{"formula": "W(110)/monoclinic HfO2(010)/W(110) with an excess of 5.6 O atoms nm⁻²", "case": "Hf atom (bonded to 6 O at 2.03 to 2.17 Å; 2.0 Å from the defect's centre; 2.8 Å into the monoclinic HfO2(010) from the electrode's outer plane) at an O vacancy (1.8 Å into the monoclinic HfO2(010) from the electrode's outer plane) in a stack", "xc": "LAK ΔSCF on r2SCAN geometries", "remark": "atoms' shifts narrowly missed their lab check; one small model of the interface; a final state screened by an electron from the metal, up to 1 eV under the poorly screened one; the oxide's binding energies are probably too high", "Hf 4f chemical shift with respect to HfF4 vapour (solid's binding energy from the Fermi level, vapour's from the vacuum level) [eV]": -9.11}